DFT (PBE) run on rock-salt PbS(110), 8.5 Å film finished: surface energy = 0.26 J/m²